Simulation summary

Q: What does r2SCAN-D4//ωB97X-D3(BJ) give for the gas-phase ion-pair formation e⁻ + SiH2(nPr) → SiH2⁻ + nPr⁺ (rearranged) + e⁻ (remark: not checked against measurements)?
A: The thermochemical threshold Eth(0 K) is 8.61 eV.